Computed values

We ran TPSS on Cd₁₀SeSTe₈ [Pm] and found that its average electron effective mass is 0.09 m0. When the (1 1 0) NaCl-type cadmium sulfide surface (17.2 Å thick film) is calculated with LDA, the electron work function is 5.08 eV. Experiment gives CdS (wurtzite, P63mc) a work function of 4.4 eV (n-type).